Fm-3m Ag(110) on P6/mmm Li3N(10-10); r²SCAN+rVV10 (remark: this method failed a lab check: work of separation); interfacial work of separation 1.08 J/m^2
zinc-blende ZnTe(110)/cubic YN(100) interface; r²SCAN+rVV10; interfacial work of separation 0.491 J/m^2; shortest nearest-neighbour distance across the interface 1.99 Å; interfacial dipole shift 1.47 eV
Pm-3m LaPb3(110) on Pm-3m CoGa(110); r²SCAN+rVV10; interfacial work of separation 1.86 J/m^2; shortest nearest-neighbour distance across the interface 2.65 Å; junction contact potential -1.68 eV
cubic MgAu(110)/tetragonal Y2Ge2O7(101) interface; r²SCAN+rVV10 (remark: this method failed a lab check: work of separation); interfacial work of separation 1.52 J/m^2
1T-PdTe2(0001)/cubic Ir(111) interface; r²SCAN+rVV10; interfacial work of separation 2.31 J/m^2; shortest nearest-neighbour distance across the interface 2.58 Å; junction contact potential -0.742 eV
P-4m2 HgCdTe2(001) [zincblende (100)] on Fm-3m LiH(100); r²SCAN+rVV10; interfacial work of separation 0.306 J/m^2; shortest nearest-neighbour distance across the interface 2.09 Å; interfacial dipole shift 1.01 eV
hexagonal Nb4AlC3(0001)/rhombohedral Bi(0001) interface; r²SCAN+rVV10; interfacial work of separation 1.67 J/m^2; shortest nearest-neighbour distance across the interface 2.82 Å; junction contact potential 0.588 eV
orthorhombic Rb2PtS2(001)/cubic Gd2O3(110) interface; r²SCAN+rVV10; interfacial work of separation 0.557 J/m^2; shortest nearest-neighbour distance across the interface 2.49 Å; interfacial dipole shift -1.41 eV
cubic TaN(100)/orthorhombic Ta3S2(010) interface; r²SCAN+rVV10; interfacial work of separation 1.07 J/m^2; shortest nearest-neighbour distance across the interface 2.53 Å; junction contact potential -1.85 eV
Fd-3m LuIr2(111) on P63/mcm Ta5N6(0001); r²SCAN+rVV10; interfacial work of separation 4.78 J/m^2; shortest nearest-neighbour distance across the interface 2.34 Å; junction contact potential -1.57 eV
rhombohedral Sb(0001)/monoclinic LaTaO4(001) interface; r²SCAN+rVV10 (remark: this method failed a lab check: work of separation); interfacial work of separation 0.356 J/m^2
orthorhombic CsS(011)/cubic GaAs(110) interface; r²SCAN+rVV10; interfacial work of separation 0.377 J/m^2; shortest nearest-neighbour distance across the interface 2.63 Å; interfacial dipole shift -2.04 eV
orthorhombic Nb5B6(010)/hexagonal InGaO3(10-10) interface; r²SCAN+rVV10 (remark: this method failed a lab check: work of separation); interfacial work of separation 2.58 J/m^2
CrB-type NiB(010)/rhombohedral B6P(10-11) interface; r²SCAN+rVV10 (remark: this method failed a lab check: work of separation); interfacial work of separation 2.41 J/m^2
tetragonal HgI2(001)/hexagonal WSe2(0001) interface; r²SCAN+rVV10; interfacial work of separation 0.216 J/m^2; shortest nearest-neighbour distance across the interface 3.65 Å; interfacial dipole shift 0.0115 eV
rhombohedral Sb2Te3(0001)/rhombohedral GeTe(11-20) interface; r²SCAN+rVV10; interfacial work of separation 0.314 J/m^2; shortest nearest-neighbour distance across the interface 3.36 Å; interfacial dipole shift -0.0747 eV